Simulation summary

compound	symmetry	functional	result
SrCaMnF₆	No. 149	r2SCAN+U	average QTAIM atomic volume of Sr 17.1 Å3; average QTAIM atomic volume of Ca 12.2 Å3; average QTAIM atomic volume of Mn 10.2 Å3; average QTAIM atomic volume of F 16.7 Å3
La₆FeGe₂	No. 189	r²SCAN	average QTAIM atomic volume of La 27.1 Å3; average QTAIM atomic volume of Fe 27.6 Å3; average QTAIM atomic volume of Ge 34.5 Å3
Ba₂CaAl₂As₄	No. 12	r2SCAN+rVV10	average QTAIM atomic volume of Ba 28.4 Å3; average QTAIM atomic volume of Ca 13.8 Å3; average QTAIM atomic volume of Al 7.9 Å3; average QTAIM atomic volume of As 38.5 Å3
LaPS4	P21/c	r2SCAN+rVV10	average QTAIM atomic volume of La 21.1 Å3; average QTAIM atomic volume of P 9.8 Å3; average QTAIM atomic volume of S 30.3 Å3
Fe₈Si₂B₃	No. 59	r²SCAN	average QTAIM atomic volume of Fe 10.0 Å3; average QTAIM atomic volume of Si 13.0 Å3; average QTAIM atomic volume of B 7.6 Å3
Ca2NiIr3Sn4	P-4m2	r²SCAN	average QTAIM atomic volume of Ca 14.4 Å3; average QTAIM atomic volume of Ni 16.7 Å3; average QTAIM atomic volume of Ir 27.7 Å3; average QTAIM atomic volume of Sn 20.9 Å3
CsTlSeO₄	No. 82	r2SCAN+rVV10	average QTAIM atomic volume of Cs 39.3 Å3; average QTAIM atomic volume of Tl 34.8 Å3; average QTAIM atomic volume of Se 8.9 Å3; average QTAIM atomic volume of O 19.4 Å3
Mo₂Ni₅Ir₂	No. 2	r²SCAN	average QTAIM atomic volume of Mo 12.7 Å3; average QTAIM atomic volume of Ni 10.8 Å3; average QTAIM atomic volume of Ir 16.3 Å3
Ti₄CuGa₅	No. 83	r²SCAN	average QTAIM atomic volume of Ti 11.6 Å3; average QTAIM atomic volume of Cu 14.3 Å3; average QTAIM atomic volume of Ga 18.0 Å3
Y4ZrCu5	P4/mmm	r²SCAN	average QTAIM atomic volume of Y 16.7 Å3; average QTAIM atomic volume of Zr 16.1 Å3; average QTAIM atomic volume of Cu 23.5 Å3
Y6SbTe3S2	C2/m	r2SCAN+rVV10	average QTAIM atomic volume of Y 16.6 Å3; average QTAIM atomic volume of Sb 39.1 Å3; average QTAIM atomic volume of Te 39.8 Å3; average QTAIM atomic volume of S 28.6 Å3
Sc₅Ru₄Rh	No. 123	r²SCAN	average QTAIM atomic volume of Sc 10.0 Å3; average QTAIM atomic volume of Ru 22.6 Å3; average QTAIM atomic volume of Rh 22.7 Å3